Simulation summary

Task: estimate the DFT-PBE result for WZrB₄ in P-6m2 (shear strain of +1.8% between the [1-100] and [0001] directions).
Answer: average nearest-neighbour interatomic distance 1.979 Å, minimum first-shell coordination distance d_min of B 1.770 Å and d_max from B to its first coordination shell 1.866 Å

Q: What does DFT (LDA) give for GeS in R3m (ε_biax = +1.5% in the (0001) plane, all other strains zero)?
A: The average nearest-neighbour interatomic distance is 2.562 Å, the minimum first-shell coordination distance d_min of S is 2.562 Å and the d_max from S to its first coordination shell is 2.829 Å.

Task: estimate the DFT-PBE result for CSi₃ in P3m1 (uniaxial ε_[0001] = +1%, ε⊥ = 0).
Answer: average nearest-neighbour interatomic distance 2.042 Å, minimum first-shell coordination distance d_min of Si 1.936 Å and d_max from Si to its first coordination shell 2.382 Å

Task: estimate the DFT-PBEsol result for AgCuAs2S2 in Pmc21 (+1.6% uniaxial strain along [100], other dimensions held).
Answer: average nearest-neighbour interatomic distance 2.308 Å, minimum first-shell coordination distance d_min of Cu 2.277 Å and d_max from Cu to its first coordination shell 2.426 Å